Formula  Symmetry  System  Functional  Remark  Result
Sc3TlB (1 0 0)  #221  -  r2SCAN meta-GGA  on the Sc2B side of (100), C next to Sc, H to B and Sc  barrier to splitting gaseous CH4 in r2SCAN 0.443 eV; energy of CH4's fragments side by side in r2SCAN -1.19 eV; transition-state energy for splitting CH4 in r2SCAN 0.44 eV
NaRh6B4  P6/mmm  (10-10) surface  r2SCAN meta-GGA  on the NaRh2 side of (10−10), next to Rh  barrier to splitting gaseous CH4 in r2SCAN 0.106 eV; barrier to splitting adsorbed CH4 in r2SCAN 0.40 eV; transition-state energy for splitting CH4 in r2SCAN 0.11 eV; energy of CH4's fragments side by side in r2SCAN -0.76 eV
MnCo4Ga5 (0 0 1)  #123  -  r2SCAN meta-GGA  on the Mn side of (001), next to Mn  barrier to splitting gaseous CH4 in r2SCAN 1.105 eV; energy of CH4's fragments side by side in r2SCAN 0.17 eV; transition-state energy for splitting CH4 in r2SCAN 1.10 eV
Y2SiTe (1 0 0)  #141  -  r2SCAN meta-GGA  on (100), C next to Y, H to Si and Y  barrier to splitting gaseous CH4 in r2SCAN 1.116 eV; barrier to splitting adsorbed CH4 in r2SCAN 1.30 eV; transition-state energy for splitting CH4 in r2SCAN 1.12 eV; energy of CH4's fragments side by side in r2SCAN 0.76 eV
YZr2Sn (0 1 0)  #63  -  r2SCAN meta-GGA  on (010), next to Y  barrier to splitting gaseous CH4 in r2SCAN 0.692 eV; barrier to splitting adsorbed CH4 in r2SCAN 0.94 eV; transition-state energy for splitting CH4 in r2SCAN 0.69 eV
Y2Rh2Ga (1 1 2)  #71  -  r2SCAN meta-GGA  on (112), C next to Y, H to Rh and Y  barrier to splitting gaseous CH4 in r2SCAN 0.677 eV; barrier to splitting adsorbed CH4 in r2SCAN 0.92 eV; transition-state energy for splitting CH4 in r2SCAN 0.68 eV; energy of CH4's fragments side by side in r2SCAN -0.41 eV
Cu3Ga (0001)  #194  -  r2SCAN meta-GGA  on (0001), next to Cu  barrier to splitting gaseous CH4 in r2SCAN 1.753 eV; transition-state energy for splitting CH4 in r2SCAN 1.75 eV; energy of CH4's fragments side by side in r2SCAN 0.79 eV
La3Cu3In  Cmcm  (010) surface  r2SCAN meta-GGA  on the Cu side of (010), C next to La, H to Cu and La  barrier to splitting gaseous CH4 in r2SCAN 0.544 eV; barrier to splitting adsorbed CH4 in r2SCAN 0.75 eV; transition-state energy for splitting CH4 in r2SCAN 0.54 eV; energy of CH4's fragments side by side in r2SCAN -0.58 eV